Calculated properties

With HSE06 on r2SCAN+rVV10 geometries, we obtain for a (111) superlattice of perovskite CaTiO3 and CaZrO3 (1 and 1 cation planes in turn, stress-free) (remark: not checked against measurements) an excess energy over a mechanical mixture of 0.5 perovskite CaTiO3 and 0.5 perovskite CaZrO3 of 60.3 meV per formula unit.